DFT results

| crystal | space group | theory | enthalpy of formation [eV per atom] | experiment |
|---|---|---|---|---|
| Fe4ScYB4 | P4/mmm | r2SCAN | -0.4 | - |
| EuSiP2O8 | R-3 | r2SCAN | -2.7 | - |
| ThNTe2 | Cmcm | r2SCAN+rVV10 | -1.2 | - |
| BePd2Si | P2_1 | r2SCAN | -0.5 | - |
| manganese carbodiimide | Pnma | r2SCAN+rVV10 | -0.2 | - |
| MoCoP2 | P63/mmc | r2SCAN | -0.6 | - |
| NiThSb | Pnma | r2SCAN | -0.8 | - |
| Lu2Li5B2 | P-6m2 | PBE | -0.2 | - |
| PaCs2F7 | P6_3mc | r2SCAN | -3.7 | - |
| SrK2P4O12 | I-4 | r2SCAN | -2.6 | - |
| Pb2Tl2Se3 | R-3m | r2SCAN+rVV10 | -0.6 | - |
| VAg5S4Br2 | Amm2 | r2SCAN | -0.5 | - |
| Bi3O4I | P4/mmm | r2SCAN+D4 | -1.3 | - |
| RuCsCl3 | Pm-3m | r2SCAN+rVV10 | -1.2 | - |
| sodium beryllate | Ibam | PBE | -1.9 | - |
| Hf3Sc2Bi2S12 | C2/m | r2SCAN+rVV10 | -1.5 | - |
| In2Ba3O6 | I4/mmm | r2SCAN | -2.4 | - |
| KTe4 | R-3 | r2SCAN+rVV10 | -0.3 | - |
| TeO2 | Pca21 | HSE06 | -0.9 | TeO2 (P41212): formation enthalpy -77.69 kcal/mol (298 K) |
| CdHgK | Pmna | r2SCAN | -0.2 | - |
| Ir4Mn3 | Cmcm | r2SCAN | -0.4 | - |
| AlY2Ge3 | Pnma | r2SCAN | -0.7 | - |
| Nb | Im-3m | PBE | 0.0 | - |
| Hg3IrK | Pm-3m | r2SCAN | -0.1 | - |